First-principles data

La2PdZn [P21/m, monoclinic]
functional: r2SCAN+rVV10
mean density of states in a window of roughly ±0.4 eV centred on EF: 0.900 states/eV per atom

TiMo3S2Te6 [Pm, monoclinic], substitutional vanadium on the Mo site (next to 2 S and 4 Te), site fraction 1/6
functional: r2SCAN+rVV10
mean density of states in a window of roughly ±0.4 eV centred on EF: 0.486 states/eV per atom

W2RuSe4 [P-1, triclinic], substitutional P on the Se site (P_{Se}) (site 3 of 4), site fraction 1/16
functional: DFT (r2SCAN)
substitutional energy: 1.51 eV

HfNbCoSi2 [C2/m], (010) surface, 7.6 Å film
functional: DFT-PBEsol
work function Φ: 4.48 eV

Ge4Ga4Bi4SeS3 [P3m1, trigonal]
functional: HSE06+D3
theoretical density: 5.920 g/cm^3
average nearest-neighbour interatomic distance: 2.492 Å
unit cell dimension a: 7.961 Å
cell length c: 8.078 Å
average distance d_avg from Se to the 3 nearest atoms: 2.555 Å
average distance d_avg from S to the 3 nearest atoms: 2.445 Å

MnFe4Ge3 [Im-3m, cubic]
functional: hybrid DFT (HSE06)
remark: doubtful: it includes the strain energy of another functional's geometry
ΔEf: 0.37 eV atom⁻¹

Hf6VC7 [C2/m, monoclinic], neutral Hf monovacancy (v_{Hf}) (site 3 of 3), vs. pure elements, 42 atoms/cell
functional: DFT (r2SCAN)
formation energy: 8.39 eV

NbMoSiGe3 [Amm2]
functional: DFT (LDA)
mean density of states in a window of roughly ±0.4 eV centred on EF: 0.313 states/eV per atom

BaSr3Sb2O [I4mm, tetragonal]
functional: MACE-MPA-0 (machine-learned potential)
atomic volume: 32.1 A^3/atom

AlGeP [P3m1, trigonal], substitutional Sn on the Ge site (Sn_{Ge}) (next to 1 Al and 3 Ge), site fraction 1/8
functional: DFT (LDA)
remark: doubtful: it includes the strain energy of another functional's geometry
substitutional energy: 0.52 eV

2H-carborundum, substitutional Ir on the Si site (Ir_{Si}), with 6.25% iridium
functional: r2SCAN+D3(BJ)-ATM
net spin magnetization integrated over the cell: 1 Bohr magnetons
maximum atom-resolved spin moment: 0.280 Bohr magnetons

AgSn2Sb3 [Cc], neutral Sb vacancy (site 3 of 3), 36-atom cell, from the pure elements
functional: hybrid DFT (HSE06)
remark: doubtful: it includes the strain energy of another functional's geometry
formation energy: 0.84 eV

FrLuS2 [P63/mmc], (11-20) surface, 7.9 Å film
functional: hybrid DFT (HSE06)
electron affinity: 1.46 eV

SrMgHfZrSb4 [P-1, triclinic]
functional: AM05
remark: doubtful
mean density of states in a window of roughly ±0.4 eV centred on EF: 0.322 states/eV per atom

Zr4ZnN3 [P63/mmc, hexagonal], substitutional Ni on the Zn site (Ni_{Zn}), site fraction 1/6
functional: BEEF-vdW
mean density of states in a window of roughly ±0.4 eV centred on EF: 0.461 states/eV per atom

Au6Ag2Zn3 [C2/m, monoclinic], substitutional Pt on the Ag site (Pt_{Ag}), site fraction 1/6
functional: r2SCAN+SOC
remark: doubtful
mean density of states in a window of roughly ±0.4 eV centred on EF: 0.260 states/eV per atom

CsZnAs [P-6m2, hexagonal], neutral native As interstitial (As_{i}), 36-atom supercell
functional: DFT (r2SCAN)
largest atomic shift in the host crystal: 1.188 Å

chalcostibite copper antimony disulphide, substitutional Pd on the Cu site (Pd_{Cu}), site fraction 1/8
functional: DFT (r2SCAN)
substitutional energy: 0.95 eV

quadruple perovskite CaCu3Mn4O12, substitutional Fe on the Mn site (Fe_{Mn}), with 25% iron
functional: DFT (r2SCAN)
maximum atom-resolved spin moment: 3.889 Bohr magnetons

HfZrCoNi [Amm2, orthorhombic], (110) face, thickness t = 6.3 Å
functional: DFT (r2SCAN)
mean density of states in a window of roughly ±0.2 eV centred on EF: 0.874 states/eV per atom

ScPdCuSn [F-43m, cubic], substitutional Si on the Sn site (Si_{Sn}), site fraction 1/8
functional: OFR2
remark: doubtful: it includes the strain energy of another functional's geometry
substitutional energy: 0.16 eV

Na3Cu3P2Se8 [P1, triclinic]
functional: DFT (r2SCAN)
ΔEf: -0.53 eV atom⁻¹

Al4Se3STe2 [Cm, monoclinic]
functional: hybrid DFT (HSE06)
atomic volume: 28.1 A^3/atom

Ti2Nb2CN3 [C2/m, monoclinic]
functional: r2SCAN+SOC
calculated electronic band gap: 0.00 eV